Simulation summary

One impact of a neutral 5 eV H atom on rearranged form of bare β-Si3N4(0001) (incident along the normal, aimed at a point 0.1 Å from the highest Si atom, on a line that passes 0.10 Å from Si 0.6 Å below the top and 1.66 Å from N at the top, slab at 0 K) was studied in r2SCAN molecular dynamics (remark: one trajectory, not a mean), where its largest depth attained by H along the inward normal from the uppermost host atom (negative above it) equals -0.40 angstrom, its smallest projectile–N internuclear distance during the collision equals 1.73 angstrom, its smallest projectile–Si internuclear distance during the collision equals 1.02 angstrom, its largest kinetic energy acquired by a recoiling Si atom of the target equals 0.39 eV and its largest kinetic energy acquired by a recoiling N atom of the target equals 0.09 eV.